Simulation summary

zinc-blende GaAs (space group F-43m), C on Ga's site by DD-RSH-CAM → distance from the C atom to its nearest neighbour, As (charge +1) 2.11 Å, displacement of the C atom from the lattice site (charge +1) 0.04 Å, distance from the C atom to its nearest neighbour, As (charge 0) 2.12 Å, displacement of the C atom from the lattice site (charge 0) 0.02 Å, distance from the C atom to its nearest neighbour, As (charge -1) 2.13 Å, displacement of the C atom from the lattice site (charge -1) 0.05 Å
gaseous GeCl2(C2H4) by PBE0-D3(BJ) → dipole moment 3.51 D, HOMO energy -7.52 eV, computed HOMO-LUMO gap 5.40 eV, zero-point energy 145.1 kJ/mol, standard entropy at 298 K 390 J/(mol K), harmonic wavenumber of the strongest infrared band 357 cm-1
clean Mo(110), MoO2Cl2 adsorbed on a full inhibitor layer of ethanethiol (bound by EtSH → C2H5S* + ½ H2; 5.9 per nm²), less one molecule per cell,, 1.54 nm² cell by transition-state theory on rev-vdW-DF2//r²SCAN+rVV10 (remark: not checked against measurements; it binds more strongly between the inhibitors; the adsorbed precursor is ionized, so this holds only at about one per cell; with estimated vibrations) → Arrhenius activation energy of molecular desorption (400 °C) 0.74 eV, log10 of the rate constant of molecular desorption in s⁻¹ (250 °C) 9.2, log10 of the rate constant of molecular desorption in s⁻¹ (400 °C) 10.9, log10 of the rate constant of molecular desorption in s⁻¹ (550 °C) 11.9
formation of CH3NCCH2* and H* from adsorbed CH3CNCH3 on (010)-oriented ScSi with Sc/Si surface termination (Miller indices for c < a < b) by harmonic transition-state theory on r²SCAN+rVV10//rev-vdW-DF2 (remark: the same calculation in rev-vdW-DF2 missed its lab check on barriers) → log10 of the backward rate constant in s⁻¹ (300 °C, per site at unit coverages) 3.1
first intermediate in the aqueous cleavage of the Sn-O bond of Sn(CH3)(OH)2-OSn(OH)2CH3 (a cluster model of a tin-oxo resist) by oxalic acid, 3 further explicit waters, etchant at 1 mol/L, a path on which the metal first binds the new group; at this point: with the bond whole and a new group other than water on the metal by ωB97M-V/SMD//B3LYP-D4 → Sn-O Wiberg bond order (bond to the leaving group) 0.73, intrinsic atomic orbital charge on the central Sn 1.84 e, intrinsic atomic orbital charge on the leaving O -1.02 e
amorphous InGaZnO_x (In/Ga/Zn molar ratio 3/1/1), O atom (bonded to 2 In and 1 Ga; 3.95 Å from the defect) at an O vacancy holding two H (charge +2; as one H on metal and a hydroxyl; the missing O was bonded to 3 In and 1 Ga; nearest metals Ga at 1.7 Å, In at 2.3 Å, In at 2.6 Å, In at 2.9 Å and In at 3.3 Å) by DFT-r2SCAN (remark: not checked against measurements; a learned potential made the glass; without the cell's charged background, about 0.2 eV higher per unit of positive charge; with the core hole its sign may differ) → initial-state O 1s binding-energy shift (relative to its element's mean in the defect-free film) 0.13 eV, initial-state O 1s binding-energy shift (relative to the same atom without the defect) -0.03 eV
silicon carbide (space group P63mc), one Si atom replacing one C atom at the (3,1)-type single Shockley SF on (0001), 4H polytype, Zhdanov numbers counted towards the Si face, charge 0, relative to its cubic site in the bulk by PBEsol on rescaled r²SCAN geometries (VASP) (remark: not checked against measurements) → site energy (0.9 Å from the fault's middle towards the cation face, in cubic stacking) 0.009 eV, site energy (1.6 Å from the fault's middle towards the anion face, in cubic stacking) 0.029 eV
transition state in the aqueous cleavage of the Ge-H bond of GeH(GeH3)2-H (a cluster model of germanium) by HF, no further explicit waters, etchant at 1 mol/L, direct path with no adduct; at this point: Ge-F forms, Ge-H breaks and H transfer by ωB97M-V/SMD//B3LYP-D4 → Ge-H Wiberg bond order (bond to the leaving group) 0.26, intrinsic atomic orbital charge on the central Ge 0.46 e, intrinsic atomic orbital charge on the leaving H 0.01 e, Ge-F Wiberg bond order (forming bond) 0.13